Cd4HgSeTe4 (Imm2), (100) surface, 9.1 Å film; rev-vdW-DF2; theoretical E_gap 1.1 eV
MnNiSn (#216), (110)-oriented surface, 4.1 Å film; HSE; magnetization M 1.5 μ_B/atom
TaZrS₄ (#10), substitutional P on the S site (P_S) (next to 2 Ta and 1 Zr), 1 in 16; HISS (remark: doubtful: the average over energy may be far from the value at the Fermi level itself, and can even change the other way); density of electronic states g(E) within roughly 0.4 eV on either side of the Fermi level 0.267 states/eV per atom
Au₂Ag₆Sb (#71), (010)-oriented surface, 13.0 Å film; HSE; theoretical E_gap 0.0 eV
Zr2SnS2Se4 (Cm); r²SCAN+D3(BJ); directionally averaged hole effective mass (harmonic mean) 0.299 m₀
La₂Pt₄NiGa₃ (#21), substitutional Pb on the Ga site (Pb_Ga) (5-fold site), 1 in 9; GGA-PBEsol; substitutional energy 1.5 eV
SnSiGe₄C₂ (#6); GGA-PBEsol; E_form 0.4 eV/atom
Nb₄Co₅Ni₃ (#6); GGA-PBEsol; theoretical E_gap 0.0 eV
Ga₃Al₄N₇ (#166); MS-PBEl (remark: doubtful: it includes the strain energy of another functional's geometry); E_form -0.6 eV/atom
Cd₄ZnSTe₄ (#44), (100)-oriented surface, 4.4 Å film; vdW-DF3-opt1; VBM depth below vacuum 5.4 eV
Cu₃PS₂Se₂ (#31), substitutional I on the Se site (I_Se) (site 1 of 2), 1 in 8; GGA-PBEsol; net spin magnetization integrated over the cell 0.931 μ_B; maximum spin magnetic moment on a single atom 0.148 μ_B
Sc₆SbAs₃S₂ (#2), substitutional Y on the Sc site (Y_Sc) (next to 3 As, 2 S and 1 Sb), 1 in 18; r²SCAN; density of electronic states g(E) within roughly 0.4 eV on either side of the Fermi level 0.324 states/eV per atom
Sr₃AlO₄H (#140), neutral vacant Sr site (Va_Sr) (10-fold site), 36-atom cell; vdW-DF2 (remark: doubtful: the moment doesn't fit the electron count, so bands are partly filled on this k-mesh); net spin magnetization integrated over the cell 1.86 μ_B; maximum spin magnetic moment on a single atom 0.141 μ_B
Mg3La4 (P2/m); SCAN+rVV10; density of electronic states g(E) within roughly 0.4 eV on either side of the Fermi level 1.255 states/eV per atom
LaScNiS3 (P21/m); GGA-PBEsol; polycrystalline shear modulus in the Voigt-Reuss-Hill approximation 47.78 GPa; aggregate Young's modulus Y (VRH) 121.3 GPa; Poisson's ratio (Hill) 0.269; polycrystalline longitudinal elastic wave velocity vl 5.539 km/s; vt (polycrystal) 3.112 km/s; Debye temperature from elastic wave velocities 386.4 K
MnPtF₆ (#148), (101̄0)-oriented surface, 7.6 Å film; r²SCAN (remark: not the ground state); workfunction 7.3 eV